formula, space group, method, bulk resistivity times mean free path along the axis where the product is largest [×10⁻¹⁶ Ω m²]
Ba-Pt-Ag-In compound Ba₂Pt₄AgIn₃, "P-4m2, No. 115", r²SCAN, 33.8
Cs₂Au₃Sb₄ (cesium gold antimonide), "Fmmm, No. 69", r²SCAN+rVV10, 300